First-principles data

## amorphous In-Ga-Zn oxide (In:Ga:Zn = 5:1:3), O atom (bonded to 2 In and 2 Zn; 3.65 Å from the defect) at interstitial H (charge +1; as a hydroxyl; nearest metals Zn at 2.3 Å, Zn at 2.4 Å, Zn at 2.6 Å, In at 2.8 Å and Zn at 3.0 Å)
r2SCAN results
remark: such values missed their lab check; a learned potential made the glass
oxygen-17 quadrupolar coupling C_Q: 4.43 MHz
quadrupole asymmetry parameter η: 0.68

## zinc-blende SiGe [F-43m], P on Ge's site next to a vacancy of Si, an ordered alloy, net spin 1 μB at charge 0 and 2 μB at charge -1
HISS results
remark: the spin is unsure
total mass-weighted distortion ΔQ (0/-1): 4.11 amu^½ Å
maximum atomic displacement between charge states 0 and -1: 0.25 angstrom